First-principles data

* triclinic C<sub>14</sub>H<sub>12</sub>N<sub>2</sub>S<sub>4</sub> (P-1, #2), at 2 gigapascals: HSE06+D3 calculated electronic band gap 1.69 eV
* monoclinic BaSrTl<sub>4</sub>O<sub>4</sub> (P2/m, #10): revM06 calculated electronic band gap 3.46 eV
* tetragonal Nb<sub>2</sub>PtNiCu<sub>2</sub>Al<sub>2</sub> (P-4m2, #115): PBEsol calculated electronic band gap 0.00 eV
* trigonal VCrC (P-31m, #162), in the VCrN lattice: mBEEF calculated electronic band gap 0.00 eV
* monoclinic C<sub>2</sub>H<sub>5</sub>O<sub>3</sub>Re (P2<sub>1</sub>/c, #14), at 1.5 gigapascals: r2SCAN+D3(BJ) calculated electronic band gap 3.94 eV
* orthorhombic Co<sub>5</sub>SnAs<sub>2</sub> (Immm, #71): optB86b-vdW calculated electronic band gap 0.00 eV
* hexagonal PtMo<sub>2</sub>Se<sub>2</sub>Te<sub>4</sub> (P-6m2, #187), +2% biaxial (0001) strain at constant perpendicular cell length: HSE06 calculated electronic band gap 0.00 eV
* MgCl<sub>2</sub>, isolated sheet: GW (G₀W₀@r2SCAN) (remark: doubtful) calculated electronic band gap 10.05 eV
* CuTi4Al5 (P4/mmm), +2.25% shear strain between [001] and [110]: HSE06 calculated electronic band gap 0.00 eV
* orthorhombic C<sub>4</sub>H<sub>5</sub>NO<sub>3</sub> (P2<sub>1</sub>2<sub>1</sub>2<sub>1</sub>, #19): HSE06+D3 calculated electronic band gap 5.86 eV
* orthorhombic PbSnMgSe<sub>3</sub> (Imm2, #44): evGW0@r2SCAN calculated electronic band gap 0.82 eV
* monoclinic Sn<sub>3</sub>Si<sub>3</sub>C<sub>4</sub>Ge<sub>2</sub> (Cm, #8): PBEsol calculated electronic band gap 0.00 eV
* orthorhombic BaHf<sub>4</sub>O<sub>9</sub> (Pmmn, #59): HSE06 calculated electronic band gap 6.09 eV
* tetragonal ZnCoS<sub>2</sub> (P-4m2, #115): rVV10 calculated electronic band gap 0.41 eV
* C6H5BrN2 (P-1): DSH calculated electronic band gap 4.61 eV
* monoclinic Fe<sub>3</sub>CoPt<sub>2</sub> (C2/m, #12): r2SCAN calculated electronic band gap 0.00 eV
* cubic Kr (Im-3m, #229): GW (G₀W₀@LDA) calculated electronic band gap 11.32 eV; vs expt.: Kr (solid): band gap = 11.6 eV (between occupied and unoccupied single-particle bands)
* GdTlS2 (R-3m): HSE06 calculated electronic band gap 2.14 eV
* Au8Ag3 (C2/m): vdW-DF-cx calculated electronic band gap 0.00 eV
* trigonal Ga<sub>2</sub>Al<sub>4</sub>P<sub>5</sub>As (P3m1, #156): GW (G₀W₀@HSE06) calculated electronic band gap 2.29 eV
* orthorhombic Au<sub>2</sub>Pd<sub>3</sub>NiIn<sub>2</sub> (Amm2, #38): PBEsol calculated electronic band gap 0.00 eV
* brownmillerite Sr<sub>2</sub>In<sub>2</sub>O<sub>5</sub> (Ima2, #46): r2SCAN calculated electronic band gap 1.45 eV
* triclinic Pb<sub>5</sub>GeO<sub>8</sub> (P-1, #2): vdW-DF-cx calculated electronic band gap 2.20 eV
* rhombohedral CuGaTi<sub>2</sub>S<sub>6</sub> (R3, #146): PBEsol calculated electronic band gap 0.23 eV